We ran PET-OMat-S (machine-learned potential) on rhombohedral ordered In0.6Al0.4P in R3m, no. 160 and found that its lowest q = 0 optical phonon frequency ν_opt (minus sign if imaginary) is 42.11 cm^-1.
We ran rVV10 on monoclinic C7H5F2NO in P2_1, no. 4 (at 4 GPa) and found that its lowest q = 0 optical phonon frequency ν_opt (minus sign if imaginary) is 76.73 cm^-1.
When HgCdSeTe in R3m is calculated with LDA, the lowest q = 0 optical phonon frequency ν_opt (minus sign if imaginary) is 22.92 cm^-1.
When cubic SrPt4Sn in F-43m, no. 216 is calculated with PBEsol, the lowest q = 0 optical phonon frequency ν_opt (minus sign if imaginary) is 20.36 cm^-1.
When monoclinic Cs2SrSnGeTe4 in Cm, no. 8 is calculated with SevenNet-0 (machine-learned potential), the lowest q = 0 optical phonon frequency ν_opt (minus sign if imaginary) is 22.14 cm^-1.
When tetragonal LiInGeS4 in I-4, no. 82 is calculated with PBEsol, the lowest q = 0 optical phonon frequency ν_opt (minus sign if imaginary) is 83.19 cm^-1, the direction-averaged optical dielectric constant is 5.241, the orientationally averaged refractive index in the long-wavelength limit is 2.289 and the birefringence (ne − no) is 0.049.
When rhombohedral lithium indate in R-3m, no. 166 is calculated with LDA, the lowest q = 0 optical phonon frequency ν_opt (minus sign if imaginary) is -136.1 cm^-1.
We ran MEAM (force field) on cubic Co7Al in Fm-3m, no. 225 and found that its lowest q = 0 optical phonon frequency ν_opt (minus sign if imaginary) is -44.87 cm^-1.
We ran PET-OMAD-S (machine-learned potential) on orthorhombic Ge13C in Imm2, no. 44 and found that its lowest q = 0 optical phonon frequency ν_opt (minus sign if imaginary) is 50.03 cm^-1.
We ran GFN1-xTB (tight binding) on cubic HfSi5N8 in F-43m, no. 216 and found that its lowest q = 0 optical phonon frequency ν_opt (minus sign if imaginary) is 148.0 cm^-1.
We ran MACE-MPA-0 (machine-learned potential) on orthorhombic Mn4CoGe in Cmmm, no. 65 and found that its lowest q = 0 optical phonon frequency ν_opt (minus sign if imaginary) is 88.72 cm^-1.
When rhombohedral Al13C2 in R-3m, no. 166 is calculated with PBEsol, the lowest q = 0 optical phonon frequency ν_opt (minus sign if imaginary) is -44.15 cm^-1.
When tetragonal FeIr8 in I4/mmm, no. 139 is calculated with PBEsol, the lowest q = 0 optical phonon frequency ν_opt (minus sign if imaginary) is 119.2 cm^-1.
We ran SevenNet-0 (machine-learned potential) on orthorhombic Ti5Nb in Amm2, no. 38 (remark: doubtful) and found that its lowest q = 0 optical phonon frequency ν_opt (minus sign if imaginary) is 49.88 cm^-1.
We ran MACE-MPA-0 (machine-learned potential) on hexagonal TiNi3Si2 in P-6m2, no. 187 and found that its lowest q = 0 optical phonon frequency ν_opt (minus sign if imaginary) is -162.0 cm^-1.
We ran EAM (force field) on Ti2Cu7 in C2/m and found that its lowest q = 0 optical phonon frequency ν_opt (minus sign if imaginary) is 73.54 cm^-1.
When monoclinic ordered Al2Te0.5Se2.5 in C2, no. 5 is calculated with PBEsol, the lowest q = 0 optical phonon frequency ν_opt (minus sign if imaginary) is 92.06 cm^-1, the strong-absorption onset (α = 10 μm⁻¹) is 2.309 eV, the reflectance (589 nm) is 36.67 %, the n(589 nm) is 4.054, the k (589 nm) is 0.253 and the n(193 nm) is 1.816.
We ran r2SCAN on tetragonal rubidium perrhenate in I4_1/a, no. 88 ((100) plane strained biaxially by +1%) and found that its lowest q = 0 optical phonon frequency ν_opt (minus sign if imaginary) is 43.69 cm^-1, its direction-averaged optical dielectric constant is 2.550 and its orientationally averaged refractive index in the long-wavelength limit is 1.597.
We ran SevenNet-l3i5 (machine-learned potential) on hexagonal PbGeTeO6 in P-6c2, no. 188 and found that its lowest q = 0 optical phonon frequency ν_opt (minus sign if imaginary) is 52.38 cm^-1.
When Pb4ZnTe5 in C2/m is calculated with MACE-MPA-0 (machine-learned potential), the lowest q = 0 optical phonon frequency ν_opt (minus sign if imaginary) is -63.14 cm^-1.
When rhombohedral Co4NiAg3 in R-3m, no. 166 is calculated with EAM (force field), the lowest q = 0 optical phonon frequency ν_opt (minus sign if imaginary) is 67.50 cm^-1.
We ran SevenNet-l3i5 (machine-learned potential) on tetragonal Ta3MoO8 in I4/mmm, no. 139 and found that its lowest q = 0 optical phonon frequency ν_opt (minus sign if imaginary) is -214.2 cm^-1.
When tetragonal Au3PSe4 in I-42m, no. 121 is calculated with r2SCAN, the lowest q = 0 optical phonon frequency ν_opt (minus sign if imaginary) is -33.45 cm^-1.
We ran PET-MAD-S 1.6 (machine-learned potential) on orthorhombic Pb3Sn2SeTe4 in Imm2, no. 44 and found that its lowest q = 0 optical phonon frequency ν_opt (minus sign if imaginary) is -40.84 cm^-1.
When monoclinic ZnTi2Te4 in C2/m, no. 12 is calculated with PET-OMat-S (machine-learned potential), the lowest q = 0 optical phonon frequency ν_opt (minus sign if imaginary) is 48.51 cm^-1.
We ran rVV10 on triclinic C34H42N6NiS4 in P-1, no. 2 (at 1 GPa) (remark: doubtful: the cell isn't fully relaxed) and found that its lowest q = 0 optical phonon frequency ν_opt (minus sign if imaginary) is 37.29 cm^-1.
We ran PBEsol on hexagonal ZrIrPb in P-62m, no. 189 and found that its lowest q = 0 optical phonon frequency ν_opt (minus sign if imaginary) is 49.16 cm^-1.
We ran optB88-vdW on a nanosheet of potassium monoxide and found that its lowest q = 0 optical phonon frequency ν_opt (minus sign if imaginary) is 133.3 cm^-1.
When AuH4WNTe4 in I-4 is calculated with rev-vdW-DF2, the lowest q = 0 optical phonon frequency ν_opt (minus sign if imaginary) is -158.1 cm^-1.
When Mn2P in P63/mmc is calculated with PET-OMat-S (machine-learned potential), the lowest q = 0 optical phonon frequency ν_opt (minus sign if imaginary) is 100.3 cm^-1.
When rhombohedral LuSF in R-3m, no. 166 (shear strain of +3.38% between the [0001] and [11-20] directions) is calculated with PBEsol, the lowest q = 0 optical phonon frequency ν_opt (minus sign if imaginary) is 42.01 cm^-1, the direction-averaged optical dielectric constant is 5.204 and the orientationally averaged refractive index in the long-wavelength limit is 2.281.
We ran MACE-MPA-0 (machine-learned potential) on orthorhombic Nb2S5 in Pnma, no. 62 and found that its lowest q = 0 optical phonon frequency ν_opt (minus sign if imaginary) is -42.13 cm^-1.